Computed values

At the ωB97X-D3(BJ) level, gaseous RuOCl3⁺ (triplet, cation of: trichlorooxoruthenium) shows a Hirshfeld atomic charge of Ru of 0.83 e, a Hirshfeld atomic charge of O of -0.09 e, a per-atom Cl Hirshfeld charge of 0.09 e, a net Hirshfeld spin population at the Ru site of 1.04, a net Hirshfeld spin population at the O site of 0.30 and an unpaired spin population on each chlorine from Hirshfeld analysis of 0.22.
At the optB88-vdW//rev-vdW-DF2 level, the reaction Co(CH2CHCH2)* + O* → Co* + CH2CHCH2O* on Co(0001) (remark: this method puts whole depositions too far uphill) shows a reaction energy at infinite separation of the adsorbed species of 0.62 eV.
At the rev-vdW-DF2 level, Bi-for-Te substitution in a freestanding 2H-phase MoTe2 monolayer (remark: a lower bound, as the guest's own compounds aren't counted; not checked against measurements) shows a formation energy of the neutral defect (Mo-rich, Bi from solid Bi) of 1.19 eV and a formation energy of the neutral defect (Te-rich, Bi from solid Bi) of 1.45 eV.
According to DFT (PBEsol), Be-substituted wurtzite ZnO (33.3% cation-site substitution) (zero stress, one Zn32Be16O48 SQS supercell, best unconstrained minimum-energy path found for switching 48 f.u.) (remark: not checked against measurements) has a ferroelectric switching energy barrier of 51.7 meV per formula unit.
According to hybrid DFT (HSE06), a Si vacancy (V_Si) in ZrSiO4 (I4_1/amd) (charge -3, spin 1/2, about Cs symmetry, nucleus: Zr with 8 O at 1.91 to 2.37 Å, 4.52 Å from the atom with the most spin) (remark: this charge is never the stable one; the isotropic part lacks core polarization) has a ⁹¹Zr dipolar hyperfine term T (A∥ = a_iso + 2T) of -0.56 MHz.
At the optB86b-vdW level, anti-aligned bilayer HfS2 under interlayer sliding (initial stacking AbC AcB, final stacking AbC BaC) (vertical pressure Pz = 4 GPa, site labels in bottom-up order, uppercase anions) (remark: not checked against measurements; sensitive to the choice of valence shells) shows a sliding barrier ΔE of 33.00 meV per unit cell, a barrier height per unit area along the sliding path of 2.920 meV/Å² and a maximum lateral force per unit area during interlayer sliding of 701 MPa.
At the DFT (r2SCAN) level, the asymmetric [111] tilt grain boundary in fcc Ir with misorientation angle 56.4° and boundary planes (-5 9 -4)/(-18 7 11) (remark: may depend on the cell's size) shows an area-normalised excess volume of 0.29 Å and a smallest distance between two Ir atoms of 2.44 Å.
At the RPBE//r²SCAN+rVV10 level, α-cristobalite SiO2(101) precovered with 4.9 F/nm², with a further 4.9 HF/nm² adsorbed (periodic surface cell, 1.63 nm² in area) (remark: a rebuilt layer, which a real surface needn't reach) shows an E_vac(modified) − E_vac(unmodified), each relative to the potential deep in the slab of -0.41 eV.
According to HSE06-D3//r²SCAN+rVV10, adsorbed SiH2Cl2 on a bare α-MoO3 (010) surface (coverage 0.77 per nm², reacted: split into SiHCl2 (on O) and H (on O), 1 Si-H bond opened) (remark: not checked against measurements; electrons probably enter the slab's conduction band, so it's sensitive to the cell and method; other products may be lower) has an E_ads for reactive adsorption from the gas phase (negative if exothermic) of -1.86 eV.
According to a mean-field microkinetic model on optB88-vdW//rev-vdW-DF2 (worse than guessing on published processes), thermal ALD of Rh on Rh(111) from Rh(Me-amd)(CO)2, then O2, then CH3OH (doses: 10 Pa for 2 s then 100 Pa for 10 s then 100 Pa for 10 s, with 5 s purges, Me-amd: N,N'-dimethylacetamidinate) (remark: this model missed its lab check; the model has no sink for the precursor's carbon, so any that stays limits growth; unlimited, CVD-like growth from an endless supply of gas, with solid C favoured; the cycles swing, perhaps falsely, and their mean is taken) has a net Rh GPC at 300 °C of 3.2 atoms/nm².
At the DD-RSH-CAM level, the Li interstitial (Li_i) in cubic diamond (C) (remark: the carriers may be the host's own; a lower state may be missing; this method missed its lab check) shows a trap level Et − Ev (1+/0) of 4.92 eV and a trap depth Ec − Et (1+/0) of 0.63 eV.
According to rev-vdW-DF2//r²SCAN+rVV10, Si(100)-(2×1), with one H on each dimer atom, after adsorbing 5.1 HCl per nm² (1.18 nm² cell) (remark: a rebuilt layer, which a real surface needn't reach; r2SCAN+rVV10 missed its lab check on level shifts) has an E_vac(modified) − E_vac(unmodified), each relative to the potential deep in the slab of 0.55 eV.
According to TASK on r²SCAN geometries, SiC (polytype 3C, space group F-43m, dopant N, C-site dopant occupancy 3.12%, concentration 1.5×10²¹ cm⁻³) (periodically repeated neutral dopants, lattice constants fixed at the undoped r2SCAN values, no SOC) (remark: the same calculation in HSE06 missed its lab check) has an EF − E_VBM of 2.649 eV, an electron optical mass of 0.348 m0 and a Drude plasma frequency of 2.45 eV.
At the RPBE//rev-vdW-DF2 level, CH2CCH(ads) on TaSi2(10-12) with Si termination (remark: the same calculation in rev-vdW-DF2 missed its lab check; the surface itself rearranges) shows a formation energy ΔEf with respect to gaseous CH4 and H2 of 3.97 eV.
At the PW6B95-D3(BJ)//ωB97X-D3(BJ) level, gas-phase ligand exchange between Ni(CH2CHCH2)Cp and Si2H6 to form NiHCp and CH2CHCH2SiH2SiH3 (remark: not checked against measurements) shows a H(products) − H(reactants) at 298 K of 98.7 kJ mol⁻¹.
At the DFT (r2SCAN) level, an O atom (bonded to 1 Ga and 3 Zn; 2.62 Å from the defect) at interstitial H (charge -1; as H on metal; nearest metals Zn at 1.6 Å, Ga at 2.4 Å, Zn at 2.8 Å, Zn at 2.9 Å and Zn at 3.0 Å) in amorphous In-Ga-Zn oxide (In:Ga:Zn = 1:3:6) (remark: not checked against measurements; a learned potential made the glass; usually not the lowest form at this charge; without the cell's charged background, about 0.2 eV higher per unit of positive charge; with the core hole its sign may differ) shows an initial-state ΔBE(O 1s) vs. the O mean in the defect-free film of -0.09 eV and an initial-state O 1s core-level binding energy shift relative to the same atom in the defect-free structure of -0.08 eV.